Simulation summary

- trigonal GeSi3 (P3m1, #156), -3% equibiaxial strain in (0001): GFN1-xTB (tight binding) strain energy 24.09 meV atom⁻¹, ⟨σ∥⟩ (tension positive) -5.925 GPa
- Ir2PtNiSi4 (Pm), -3% biaxial strain in the (100) plane: SevenNet-0 (machine-learned potential) strain energy 18.81 meV atom⁻¹, ⟨σ∥⟩ (tension positive) -6.814 GPa